Crystal & System & Theory & Remark & Base-10 logarithm of the reaction probability per incident gas molecule at 300 °C, if not blocked by the layer \\
\hline
MoO$_2$Br$_2$* → MoO$_2$Br* + Br* on Mo(110) precovered with 5.3 Br/nm² & simulation cell of 1.12 nm² in the surface plane & harmonic transition-state theory on RPBE//rev-vdW-DF2 & the barrier may be too high, as the path starts above the reactants' lowest state; the layer rearranges into a higher form than its reference, and a lower one may exist; may be too fast, as any rise to the separated fragments isn't counted & -1.2 \\